Computed values

Calculations on ScHfIr2 [P4/mmm] with LDA yield a heat of formation of -0.96 eV/atom.